{"formula": "borophosphosilicate glass with three B and two P to 14 Si (modelled as Si28B6P4O75)", "case": "reaction Si-O + HBr → Si-Br + H-O of one molecule with one Si-O bond, at one 1.61 Å bond picked as typical, with the attacked Si bonded to 4 O, and the leaving O to 2 Si at an angle of 150° to the bond, at the transition state", "xc": "r2SCAN+rVV10", "remark": "the glass is a bond-switching model", "Si(attacked)–O(leaving) distance [angstrom]": 1.85, "distance of the molecule's bromine atom from the attacked silicon atom [angstrom]": 2.57, "distance between the Br of the molecule and the transferred H [angstrom]": 2.06, "leaving O–transferred H separation [angstrom]": 1.01}
{"formula": "amorphous phase of Zn2SiO4", "case": "reaction Si-O + NH3 → Si-NH2 + H-O of one molecule with one Si-O bond, representative Si–O bond of 1.61 Å, attacked Si 4-coordinated by O, leaving O bonded to 1 Si and 2 Zn at 108° and 143° to the bond, reactant complex with the molecule alongside", "xc": "r2SCAN+rVV10", "remark": "a learned potential made the glass; other bonds change too", "Si(attacked)–O(leaving) distance [angstrom]": 1.62, "distance of the molecule's nitrogen atom from the attacked silicon atom [angstrom]": 3.14, "distance between the N of the molecule and the transferred H [angstrom]": 1.02, "leaving O–transferred H separation [angstrom]": 2.33}
{"formula": "organosilicate glass (SiCOH) with CH2 as a quarter of its bridges (modelled as Si32C16O48H32)", "case": "reaction Si-O + H2S → Si-SH + H-O of one molecule with one Si-O bond, at one 1.63 Å bond picked for a low transition state, with the attacked Si bonded to 3 O and 1 C, and the leaving O to 2 Si at an angle of 138° to the bond, with the molecule beside it, before it reacts", "xc": "r2SCAN+rVV10", "remark": "the glass is a bond-switching model", "Si(attacked)–O(leaving) distance [angstrom]": 1.64, "distance of the molecule's sulfur atom from the attacked silicon atom [angstrom]": 4.36, "distance between the S of the molecule and the transferred H [angstrom]": 1.35, "leaving O–transferred H separation [angstrom]": 3.38}